Calculated properties

| Compound | Symmetry | Case | Method | Remark | Result |
|---|---|---|---|---|---|
| gas-phase dissociation AuMe(CNMe) → AuMe + CNMe | - | CNMe: methyl isocyanide | ωB97M-V//ωB97X-D3(BJ) | not checked against measurements | bond dissociation energy at 0 K 1.81 eV |
| Si | No. 227 | sheared along [112̄] on the (111) plane with hydrostatic pressure held at 8 GPa, remaining stresses relaxed, stress and strain referenced to the hydrostatically compressed crystal | RPBE | not checked against measurements | ideal shear strength (first peak of the true stress) 6.40 GPa; engineering shear strain at the peak stress 24.5 % |
| surface decomposition of CH₂NH₂* to CH₂NH* + H* on the Si termination of TiSi₂(111) in the C54 phase | - | - | harmonic transition-state theory on optB88-vdW//rev-vdW-DF2 | the same calculation in rev-vdW-DF2 missed its lab check on barriers | log10 of the forward rate constant in s⁻¹ (200 °C) 3.9; log10 of the forward rate constant in s⁻¹ (300 °C) 5.4; log10 of the forward rate constant in s⁻¹ (400 °C) 6.4; log10 of the backward rate constant in s⁻¹ (300 °C, per site at unit coverages) 2.1 |
| second intermediate in the aqueous cleavage of the Si-Si bond of SiH2(OH)-SiH2OH (a cluster model of silicon) by F⁻ | - | 3 further explicit waters, etchant at 1 mol/L, associative path; at this point: with the bond broken and a new group on the center | B3LYP-D4/C-PCM | - | Si-Si distance (bond to the leaving group) 4.189 Å; Si-F distance (new bond) 1.641 Å; angle between the new bond and the bond to the leaving group 107 degrees |
| Li-doped monoclinic ZrO₂ (P21/c) with Li on 6.25% of cation sites and charge-compensating vacancies on 4.69% of O sites | - | fully relaxed, single Zr₃₀Li₂O₆₁ SQS | DFT (LDA) | not checked against measurements | shortest edge of the pseudocubic cell 5.102 Å; middle edge of the pseudocubic cell 5.133 Å; longest edge of the pseudocubic cell 5.262 Å |
| HF adsorbed on Al/Co-terminated CoAl(110) | - | - | RPBE//rev-vdW-DF2 | the same calculation in rev-vdW-DF2 missed its lab check on binding energies | harmonic free energy of adsorption at 10 Pa (200 °C) 0.82 eV; harmonic free energy of adsorption at 10 Pa (300 °C) 1.00 eV; harmonic free energy of adsorption at 10 Pa (400 °C) 1.19 eV |
| gaseous Ru(CO)2(PH3) | - | name: dicarbonyl(phosphine)ruthenium | ωB97X-D3(BJ) | - | Hirshfeld charge on the Ru atom 0.08 e; least positive Hirshfeld charge on one carbonyl ligand -0.17 e; most positive Hirshfeld charge on one carbonyl ligand -0.10 e; Hirshfeld charge on the phosphine ligand 0.18 e |
| amorphous InGaZnO4 (cooled at 3 K/ps) | - | Zn atom (bonded to 4 O; 3.82 Å from the defect) at interstitial H (charge -1; as H on metal; nearest metals In at 1.8 Å, Zn at 1.9 Å, Zn at 2.1 Å, Zn at 2.3 Å and In at 3.2 Å) | DFT-r2SCAN | such values missed their lab check; a learned potential made the glass; usually not the lowest form at this charge; includes a lasting rearrangement of the glass | quadrupole coupling C_Q of ⁶⁷Zn -23.5 MHz; field-gradient asymmetry η 0.81 |
| 4H-SiC | P63mc | O on C's site next to interstitial H, 4H polytype, charge +1, on the C site with 4 Si at 1.88 to 1.90 Å, atom: C with 4 Si at 1.88 to 1.93 Å, 3.1 Å from the defect | DFT-r2SCAN | - | Bader charge of C (ground state) -2.70 e; change in the Bader charge of C (from the perfect crystal) 0.03 e |
| an isolated pair of neutral Zn and Rh atoms | - | lowest electronic state found, relative to the separate atoms | scalar-relativistic r2SCAN | not checked against measurements | interaction energy (2.2 Å apart) -1.001 eV |
| β-Si₃N₄(0001) (NH₂: 6.0 nm⁻², NH: 6.0 nm⁻²) | - | band of the scissor of NH2 bonded to Si (6 modes per cell) at the reacting site after the step N-MoF5* + N2H4 → N-MoF4(NHNH2)* + HF (earlier: MoF6 binds at N-H and loses F as HF; one surface proton had also moved), lateral cell size 1.5 nm² | rev-vdW-DF2 | such values missed their lab check in r2SCAN+rVV10; the product may have lower forms | harmonic wavenumber (intensity-weighted mean) 1527 cm-1 |
| polar o-phase ZrO₂ (Pca2_1) doped with Y on 6.25% of cation sites, with 1.56% of the O sites vacant for charge compensation and a further 3.12% vacant uncompensated | - | zero stress, single Zr₃₀Y₂O₆₁ SQS, single domain, axis 1 ∥ long axis, axis 3 ∥ P (fluorite reference) | r2SCAN+rVV10 | - | clamped-ion piezoelectric constant e33 0.60 C/m²; internal-strain part of the piezoelectric constant e33 -2.30 C/m²; clamped-ion elastic constant C33 404 GPa |
| Al(CH₂CHCH₂)(C₂H₅)₂* dissociation into Al(CH₂CHCH₂)(C₂H₅)* and C₂H₅* on the Al/Rh-terminated RhAl(110) surface | - | - | optB88-vdW//rev-vdW-DF2 | this method puts whole depositions too far uphill; a bond is so stretched that an adsorbate may be little more than its pieces | reaction energy (each species adsorbed separately) -0.16 eV |
| HfSiO4 | I41/amd | B on Si's site next to a vacancy of O, in its lowest form at each charge | HSEsol | not checked against measurements | transition level above valence band (+2/+1) 0.04 eV; pressure coefficient of the transition level's height above the valence band (+2/+1) -20 meV/GPa; pressure coefficient of the transition level's depth below the conduction band (+2/+1) 42 meV/GPa |
| bare Mo(110) | - | Cl atom (bonded to 3 Mo of the surface; one of 2 alike) of the adsorbed product of the step SiH2Cl* → SiH2* + Cl* (earlier: SiH2Cl2 dissociates at its bond to Cl), coverage 0.89 per nm² | r2SCAN ΔSCF on r2SCAN+rVV10 geometries | not checked against measurements; the product may have lower forms | core-level Cl 2p3/2 binding-energy shift (relative to Cl bonded to Si in gaseous SiH2Cl2, after adding the adsorbate-free surface's work function) -2.46 eV; initial-state part of the Cl 2p3/2 shift (relative to Cl bonded to Si in gaseous SiH2Cl2, after adding the adsorbate-free surface's work function) 0.94 eV; final-state (screening) part of the Cl 2p3/2 shift (relative to Cl bonded to Si in gaseous SiH2Cl2, after adding the adsorbate-free surface's work function) -3.40 eV |
| free-standing SnO₂ in the rutile structure (P42/mnm, (101) slab, thickness = 6 cation layers) | - | NH groups replacing surface oxygen one for one, 1 per 27 Å² on each face | r2SCAN+rVV10 | not checked against measurements | spacing between cation layers 1 and 2 (counted from the surface, mean of both faces) 2.615 Å; spacing between cation layers 2 and 3 (counted from the surface, mean of both faces) 2.665 Å; spacing between cation layers 3 and 4 (counted from the surface, mean of both faces) 2.647 Å |
| lanthanum-doped wurtzite AlN, 25% of cation sites, column-ordered along the c direction | - | σ = 0, Al₃₆La₁₂N₄₈ supercell, monodomain | DFT (LDA) | the same calculation in r2SCAN+rVV10 missed its lab check | piezoelectric constant d33 4.2 pm/V; piezoelectric constant d31 -2.1 pm/V; piezoelectric constant d15 -8.3 pm/V; piezoelectric constant d33,f of a clamped film (along c) 3.08 pm/V |
| Ca–Cu pair (neutral atoms, isolated) | - | lowest state found, E(AB) − E(A) − E(B) | scalar-relativistic MP2 | not checked against measurements | interaction energy (1.2 Å apart) 29.32 eV; interaction energy (1.3 Å apart) 18.53 eV; interaction energy (1.4 Å apart) 11.85 eV; interaction energy (1.5 Å apart) 7.615 eV; interaction energy (1.6 Å apart) 4.912 eV; interaction energy (1.8 Å apart) 1.845 eV |
| bare (110) facet of NiAl | - | etch step ClF3(g) → ClF (on 1 Al) + F (on 1 Al) + F (on 2 Al) (ClF3 breaking its Cl-F bond), lateral cell area of 0.92 nm² | RPBE//r2SCAN+rVV10 | not checked against measurements | reaction energy (from the separated reactants to the product) -5.28 eV |
| an antiparallel bilayer of boron phosphide on WS2 sliding from AbA Ba to AbA Cb stacking | - | sites lettered from the bottom, anions in capitals, strained to a common lattice | optB86b-vdW | not checked against measurements | lattice constant 3.190 Å; change in the electrostatic potential step (vacuum above minus below) 133.9 mV; switchable 2D polarization (half the magnitude of the change in the vertical dipole per area) 0.593 pC/m |
| gas-phase fragmentation pathway [AuBr]⁻ → [Br]⁻ + Au | - | - | ωB97M-V//ωB97X-D3(BJ) | not checked against measurements | dissociation energy at 0 K 1.34 eV |
| HCl on clean Si₀.₅Ge₀.₅(100)-p(2×2) with buckled dimers | - | molecularly adsorbed at 0.82 per nm² | r2SCAN+rVV10 | one random arrangement of the alloy; at best metastable, as a reacted form is lower in r2SCAN+rVV10 | net Bader charge on the adsorbate -0.01 e; vacuum level shift on adsorption -0.11 eV |
| FE o-phase HfO₂ (Pca2_1) containing substitutional Y (12.5% of cations, filling adjacent bc cation planes in turn) and compensating O vacancies (3.12% of O sites) | - | Hf₂₈Y₄O₆₂ cell at its equilibrium lattice parameters | r2SCAN+rVV10 | - | mean Born effective charge of Y 3.97 e; mean Born effective charge of Hf 5.14 e; mean Born effective charge of O -2.58 e |
| adsorbate-free Cu(111) | - | surface Cu atom (bonded to 9 Cu, and to Cl of the adsorbate; level with the adsorbate-free surface's top heavy atom; one of 3 alike) beside reacted SiCl2 (split into ClSi (on Cu) and Cl (on Cu)), adsorbed at a surface density of 1.14 × 10¹⁴ per cm² | PBEsol ΔSCF on r2SCAN+rVV10 geometries | its lab check passed, but had no case like this; other products may be lower | core-level Cu 2p3/2 binding energy (from the Fermi level, calibrated to one measured line) 932.57 eV; core-level Cu 2p3/2 binding-energy shift (relative to the substrate's own line) -0.24 eV |
| amorphous HfO₂ film surface with an areal OH density of 6.7/nm² | - | reaction O-H* + HfCl4 → O-HfCl3* + HCl at a full inhibitor layer of aniline (bound by aniline + OH* → C6H6N* + H2O; 4.2 per nm²), less one molecule per cell,, lateral cell area: 1.19 nm² | HSE06-D3(BJ)//r2SCAN+rVV10 | not checked against measurements; one patch of a glass that a learned potential made | reaction energy (from the separated reactants to the separated products) -0.90 eV |
| amorphous SiO2 with 4.1 OH per nm² | - | etch step (*O)3Si(OH) + H2O(g) → (*O)2Si(OH)2 + *OH (H2O breaking the Si-O back bond), at a site where one Si atom starts bonded to O at 1.59, O at 1.61, O at 1.64, O at 1.65 Å, 1.45 nm² cell | ωB97M-V//r2SCAN+rVV10 with a CCSD(T) cluster correction | not checked against measurements; one patch of a glass that a learned potential made; one site of one small amorphous model; the surface is metastable, as it has a lower form | adsorption energy before reaction (negative if bound) -0.66 eV; reaction energy (from the separated reactants to the product) -1.05 eV |
| perovskite SrTiO3 with 1 Sc for Ti and 1 F for O in 8 formula units | - | lowest arrangement found, stress-free, space group Cm | r2SCAN+rVV10 | not checked against measurements | share of O in the valence band edge 0.97; share of Ti in the conduction band edge 0.93 |
| ordered Hf₀.₅Zr₀.₅O₂ | No. 7 | La_Hf center, polar orthorhombic phase, Hf and Zr in alternate (001) planes, charge +1, spin 1, about C1 symmetry, nucleus: Hf with 7 O at 2.02 to 2.25 Å, 7.2 Å from the atom with the most spin | DD-PBE0 on HSE06 geometries | a lower, rearranged state exists; the defect's images may have set the spin's place | net spin on the atom (in its Voronoi cell) -0.011 electrons |
| Σ5 (001) twist grain boundary in bcc Fe | - | - | DFT-PBEsol | the same calculation in r2SCAN missed its lab check | grain boundary energy 2.045 J/m² |
| the gas-phase ligand exchange PtCl2(CO)2 + AlH3 → PtHCl(CO)2 + AlH2Cl | - | - | PW6B95-D3(BJ)//ωB97X-D3(BJ) | not checked against measurements | reaction enthalpy at 298 K -138.5 kJ/mol |
| an isolated pair of neutral Cu and Pt atoms | - | lowest electronic state found, spin-unrestricted | scalar-relativistic r2SCAN | - | expectation value of S² (1.4 Å apart) 0.75; expectation value of S² (1.5 Å apart) 0.75; expectation value of S² (1.6 Å apart) 0.75; expectation value of S² (1.8 Å apart) 0.76; expectation value of S² (2 Å apart) 0.76; expectation value of S² (2.2 Å apart) 0.76 |
| indium interstitial in amorphous SiBCN with 8% hydrogen | - | mean of per-cell minimum-energy sites | PBEsol on r2SCAN geometries | not checked against measurements; the glass is a bond-switching model; the guest binds to a flaw of the glass in some cells; this method may prefer other sites; a charge between them is left out, as it didn't stay on the guest | transition level above valence band (+3/+1) 0.14 eV |